DFT results

| crystal | case | functional | remark | log10 of the uptake rate ratio of Ru(0001) to HfO₂ at 150 °C | log10 of the uptake rate ratio of Ru(0001) to HfO₂ at 250 °C |
|---|---|---|---|---|---|
| clean ruthenium (0001) versus OH-terminated amorphous HfO₂ (6.7 OH/nm²) | initial uptake of tetrakis(dimethylamido)hafnium after the inhibitor (dimethylamino)trimethylsilane (100 Pa; a layer with a one-molecule gap in each cell wherever it stays), precursor at 10 Pa | transition-state theory on r2SCAN+rVV10 (no better than guessing on published processes) | this method missed its lab check on sticking probabilities; first steps on ideal surfaces, not a film's selectivity; one patch of a glass that a learned potential made; this approach missed its lab check on selectivity; uptake on HfO2 is rough; uptake on Ru(0001) may be too high | 0.0 | 0.0 |